At the r2SCAN+rVV10 level, a single Co adatom on one layer of pseudomorphic Pd on Ru(0001) (remark: this method missed its lab check on metal adatoms; the added element's arrangement is assumed) shows an atomic adsorption energy with respect to the isolated atom (negative means binding) of -3.269 eV.

According to PBEsol, an isolated Ru adatom on Cu(111) under 3% biaxial compressive strain (remark: the same calculation in r2SCAN+rVV10 missed its lab check on metal adatoms) has an atomic adsorption energy with respect to the isolated atom (negative means binding) of -3.900 eV.

According to PBEsol, a single Ir adatom on W(110) under 3% of biaxial tension (remark: the same calculation in r2SCAN+rVV10 missed its lab check on metal adatoms) has an atomic adsorption energy with respect to the isolated atom (negative means binding) of -8.593 eV.